compound	symmetry	system	theory	remark	result
wurtzite ZnO with 66.7% Mg on the cation sublattice	-	(0001) film, -2% biaxial strain, one Mg32Zn16O48 SQS, single-domain	r2SCAN meta-GGA	not checked against measurements	stiffness tensor element c11 215 GPa; stiffness tensor element c12 121 GPa; stiffness tensor element c13 102 GPa; stiffness tensor element c33 216 GPa; stiffness tensor element c44 44 GPa
the reaction Ti(C2H5)Br3* + H* → TiBr3* + C2H6* on Al-terminated Al3Ti(110)	-	-	rev-vdW-DF2	this method puts whole depositions too far uphill; the program warned about an electronic state	energy of reaction with all species adsorbed separately -0.29 eV
InGaZnO4	P2/m	Be migration by the interstitial mechanism, with its cations ordered, path: the lowest for long-range travel along one line, charge +2	DFT (PBEsol)	a rival form or path lies close; not checked against measurements	lowest principal value of the migration dipole tensor, P_saddle − ⟨P_ground⟩ with the ground state averaged over its orientations (positive when it dilates the lattice) -1.3 eV; intermediate principal value of the saddle-point elastic dipole tensor relative to the orientation-averaged ground state (positive = expansive) 5.7 eV; largest eigenvalue of ΔPij = Pij(saddle) − ⟨Pij(ground state)⟩ averaged over orientations (positive for lattice expansion) 5.9 eV
clean Si-Co-Si trilayer-terminated CoSi2(111)	-	N atom (in C2H8NSi; bonded to 2 C and Si, and to Si of the surface) of reacted SiH3(NMe2) (split into C2H8NSi (on Co and Si) and H (on Co and Si)), surface coverage 0.91 nm⁻²	r²SCAN ΔSCF on r²SCAN+rVV10 geometries	its lab check passed, but had no case like this; other products may be lower	BE(N 1s) relative to the Fermi edge with single-line experimental calibration 399.32 eV
zincblende GeSi	-	Bi-for-Si substitution (BiSi), ordered structure, +1 charge state, defect concentration 1×10²⁰ cm⁻³, electron-phonon scattering neglected	HSE06 (partly with r²SCAN force constants) + T-matrix and Boltzmann transport	the same calculation in r2SCAN missed its lab check on dopants that give free carriers; from a small supercell, whose images affect the defect strongly; the real, disordered material conducts heat much less well	reduction in lattice thermal conductivity at 300 K 69 %; additional thermal resistivity at 300 K 17 m K/kW
initially adsorbate-free Cu(111) slab with Br added at an areal density of 1.5 nm⁻²	-	recoil ejection of CuBr from the surface, kick along the outward normal to the group CuBr as a whole with ligands that it shared with its neighbours, which has 9 Cu-Cu and 2 Br-Cu bonds to the surface and whose Cu lies 2.02 Å below the highest atom, 0.66 nm² cell at 0 K, one trajectory after a recoil of 5.29 eV	r²SCAN molecular dynamics	-	strongest force attracting the CuBr species back towards the surface 1.80 eV/Å; vertical displacement of CuBr at maximum force 1.48 Å; polar ejection angle θ of CuBr at the moment of escape 8 deg; in-plane translational energy of CuBr on leaving the surface 0.00 eV; kinetic energy of the CuBr group about its centre of mass as it comes free 0.44 eV; E_kin of the slab at the instant the ejected CuBr clears the surface 0.17 eV
bilayer of a-Al2O3 on top of a-InGaZn4O7	-	Zn atom (bonded to 1 H at 1.70 Å and 3 O at 1.94 to 2.12 Å; bonded to the added H; 0.4 Å into the amorphous InGaZn4O7 from the interface) at an O vacancy with added 2 H (charge +2; 1.2 Å into the amorphous Al2O3 from the interface) in a stack	r²SCAN ΔSCF on HSE06 geometries	atoms' shifts narrowly missed their lab check; one small model of the interface; includes a wider rearrangement of the stack	defect-induced shift in the Zn 2p binding energy of the same atom 0.89 eV
gaseous Zr(MeCp)⁻	-	triplet, anion of: (methylcyclopentadienyl)zirconium	PBE0-D3(BJ)//ωB97X-D3(BJ)	the singlet is spin-contaminated, so the true gap is probably about twice this	Eel(S = 0) − Eel(S = 1) 0.36 eV
Ti2N (dititanium nitride)	P42/mnm, No. 136	C trapped at a vacancy of Ti, C coordinated by 6 Ti and 1 N	r2SCAN meta-GGA	-	C vibrational energy ħω (lowest of three modes, frozen host lattice) 54 meV; intermediate ħω of the three localized C modes in a rigid host lattice 75 meV; vibrational quantum hν of C in a rigid host (stiffest of three modes) 98 meV
amorphous In-Ga-O with In:Ga = 1:1	-	O atom (neighbours Ga at 1.86 Å (which has 5 O), In at 2.05 Å (5 O), In at 2.24 Å (6 O)), defect-free quenched configuration #3	r2SCAN meta-GGA	not checked against measurements; a learned potential made the glass	initial-state oxygen 1s core-electron binding energy minus its mean value in the film without defects -0.19 eV
a free-standing (111) film of 5 cation layers cut from monoclinic (P21/c) ZrO2	-	with 1 × (O added as a peroxide) on each face per 49 Å² cell	r²SCAN+rVV10	not checked against measurements	bond length averaged over cation layer 1 as counted from each of the two surfaces 2.133 Å; bond length averaged over cation layer 2 as counted from each of the two surfaces 2.138 Å; bond length averaged over cation layer 3 as counted from each of the two surfaces 2.139 Å
elementary step H2O2* + * → OOH* + H* on Rh(111)	-	-	harmonic transition-state theory on optB88-vdW//rev-vdW-DF2	the same calculation in rev-vdW-DF2 missed its lab check on barriers; only an estimate, as no saddle converged; further bonds break past the saddle	log10 of the forward rate coefficient in s⁻¹ at 200 °C 8.6; log10 of the forward rate coefficient in s⁻¹ at 300 °C 9.2; log10 of the forward rate coefficient in s⁻¹ at 400 °C 9.6; log10 of the reactive sticking probability at 300 °C -0.8
gallium dangling bond back-bonded to three arsenic atoms near the interface of HfO2 with the (110) surface of GaAs	-	GaAs side, 0.9 Å from interface 1, i.e. the upper (110) face of GaAs meeting HfO2	HSE06 hybrid DFT	one site in one model; this method failed its lab check on Si and SiC	thermodynamic transition level ε(0/-1) relative to the valence band maximum of amorphous HfO2 4.56 eV; trap level (0/-1) below EC of a-HfO2 0.99 eV
hexagonal lanthanum oxide	P-3m1, No. 164	H–O complex (H_i–O_i), charge 0, spin 1/2, about Cs symmetry, nucleus: La with 7 O at 2.30 to 3.00 Å and 1 H at 2.70 Å, 2.54 Å from the atom with the most spin, mean of 2 alike	r²SCAN on HSE06 geometries	this charge is never the stable one; the isotropic part lacks core polarization	¹³⁹La isotropic hyperfine coupling constant -24.0 MHz; b(¹³⁹La) (A∥ = a_iso + 2b) -0.76 MHz
interstitial H in amorphous In-Ga-Zn oxide (In:Ga:Zn = 2:1:3)	-	mean over 3 sites with 3 Zn around the site, Fermi level at the conduction band minimum, against ½H2	HSE06 hybrid DFT	a learned potential made the glass; not checked against measurements	E_f (q = -1, hydride only at q = -1) 1.20 eV
alpha-alumina	R-3c, No. 167	Be-for-Al substitution (BeAl), charge state -1, off-center Be, free-carrier scattering neglected, defect concentration 1×10²⁰ cm⁻³, directionally averaged	r²SCAN + T-matrix and Boltzmann transport	this method missed its lab check on dopants that give free carriers; the defect's scattering is probably a little low	reduction in lattice thermal conductivity at 300 K 12 %; additional thermal resistivity at 300 K 3.6 m K/kW
c-boron phosphide	-	Mo interstitial (Mo_i)	DD-RSH-CAM	-	Mo–B nearest-neighbour bond length for charge +2 2.05 Å; Mo–B nearest-neighbour bond length for charge +1 2.02 Å; Mo–B nearest-neighbour bond length for charge 0 2.06 Å
an N vacancy near the interface of SiO2 on Si3N4	-	6.2 Å into the amorphous Si3N4 from interface 2, at a site bonded to 3 Si	HSE06 hybrid DFT	one site in one model	total spin moment in charge state +3 0.00 Bohr magnetons; d_min(Si–Si) across the vacancy, q = +3 3.31 Å
an O vacancy with added F near the interface of HfO2 on Si(001)	-	0.3 Å into the amorphous HfO2 from interface 1, the upper (001) face of Si against HfO2	HISS	one site in one model; one charge is only metastable; the same calculation in HSE06 missed its lab check	(+1/0) charge transition level above the Si VBM 1.83 eV; (+1/-1) charge transition level above the Si VBM 1.43 eV
α-cristobalite SiO2(101) surface with 4.9 single silanol groups per nm²	-	band of the rock of CH3 bonded to Si (the 3rd highest in wavenumber of 4 such; one mode per cell) at the reacting site after the step O-H* + SiMe3Cl → O-SiMe2Cl* + CH4, 1.6 nm² surface cell	rev-vdW-DF2	not checked against measurements; the product may have lower forms	surface-normal component of the infrared intensity per cell 0.0 km/mol
an isolated pair of neutral Rb and Xe atoms	-	lowest electronic state found, the interaction energy over the bare nuclei's repulsion	scalar-relativistic r²SCAN	not checked against measurements	screening function χ at an internuclear separation of 3.5 Å 1.56e-05; screening function χ at an internuclear separation of 3.75 Å 8.36e-06; screening function χ at an internuclear separation of 4 Å 4.65e-06
gas-phase dissociative ionization e⁻ + SiCl3(dmae) → SiCl3⁺ + dmae + 2 e⁻	-	dmae: 2-dimethylaminoethoxo	r²SCAN-D4//ωB97X-D3(BJ)	not checked against measurements	thermochemical threshold at 0 K 12.49 eV
Mo (110), bare	-	reaction MoCl5 → MoCl4* + Cl* at a full inhibitor layer of 1-octanethiol (bound by OctSH → C8H17S* + ½ H2; 5.9 per nm²), surface cell area 1.54 nm²	rev-vdW-DF2//r²SCAN+rVV10	not checked against measurements; the top may be a constrained point on the way into the layer	TS energy relative to separated reactants 2.72 eV
the reaction Zn(C2H5)(hfac)* → Zn(hfac)* + C2H5* on Ir(111)	-	hfac: hexafluoroacetylacetonate	harmonic transition-state theory on r²SCAN+rVV10//rev-vdW-DF2	the same calculation in rev-vdW-DF2 missed its lab check on barriers	log10 of the forward rate coefficient in s⁻¹ at 200 °C 10.9; log10 of the forward rate coefficient in s⁻¹ at 300 °C 11.2; log10 of the forward rate coefficient in s⁻¹ at 400 °C 11.4; log10 of the site-normalized backward rate constant in s⁻¹ at unit coverages, 300 °C 9.1; log10 of the reactive sticking probability at 300 °C 0.0
SiH3(NMe2) adsorbed on fluorinated monoclinic HfO2(-111), with 18.3 F per nm²	-	undissociated, 0.76 molecules/nm²	r²SCAN+rVV10	the surface is metastable, as it has a lower form; a bond of the surface opens	minimum N-Hf distance between adsorbate N and surface Hf 2.42 Å; maximum change in Si–N bond length upon adsorption 0.113 Å; maximum change in C–N bond length upon adsorption 0.051 Å; maximum change in Si–H bond length upon adsorption -0.026 Å
gaseous Ta(GeH3)Cl4	-	name: tetrachloro(germyl)tantalum	ωB97M-V without VV10//ωB97X-D3(BJ)	-	molecular dipole moment 0.27 D
outward diffusion of H at the Ru/Si-terminated CsCl-type RuSi(110) surface	-	initial state: most stable subsurface site down to 2.15 Å, final state: most stable surface site, 1.4 H atoms nm⁻²	r²SCAN+rVV10 on rescaled rev-vdW-DF2 geometries	not checked against measurements	zero-point-exclusive overall barrier height 0.03 eV
amorphous SiOCN with 11% H (modelled as Si40O40N18C10H14)	-	reaction Si-O + NH3 → Si-NH2 + H-O of one molecule with one Si-O bond, at one 1.65 Å bond picked for a low transition state and for a low product, with the attacked Si bonded to 2 O and 2 N, and the leaving O to 2 Si at an angle of 134° to the bond, at the transition state	r²SCAN+rVV10	the glass is a bond-switching model	imaginary vibrational frequency with the remaining glass atoms frozen 105 cm⁻¹; d(Si–O) between the attacked and leaving atoms 2.63 Å; Si–N_mol distance at the attacked Si 1.84 Å; distance of the transferred hydrogen atom from the molecule's nitrogen atom 1.09 Å; distance between the leaving O and the transferred H 1.65 Å
aqueous ligand substitution [NbOF(OH)3(H2O)]⁻ + HF → [NbOF2(OH)2(H2O)]⁻ + H2O	-	-	LC-ωPBE-D3(BJ)/SMD//B3LYP-D4 with no outer waters	not checked against measurements, and ωB97M-V/SMD's mean absolute error on binding constants is 8.1 log units	decadic logarithm of Keq at 25 °C 10.5
a (111) superlattice of perovskite SrTiO3 and LaScO3	-	1 and 1 cation planes in turn, stress-free	DFT-LDA	not checked against measurements	ΔEf w.r.t. 0.5 SrTiO3 + 0.5 LaScO3 (both perovskite) 11.9 meV per formula unit
gas-phase reaction W(NtBu)2H(NMe2) → W(NtBu)2 + HNMe2	-	-	ωB97M(2)//PBE0-D3(BJ)	not checked against measurements; the saddle lies below the separated products	ΔH^‡(298 K), single step 215.2 kJ mol⁻¹
GaN	P63mc	Frank–Shockley partial, Burgers vector 1/6⟨2-203⟩, line along ⟨11-20⟩, fault plane (0001), core structure: 5/7 ring, with every atom fourfold, dipole array with cores 16 Å apart	HSE06 on r²SCAN geometries	not checked against measurements	total energy per unit length of dislocation line, E_core + Eel + ESF, Ga/N core average 2.105 eV/Å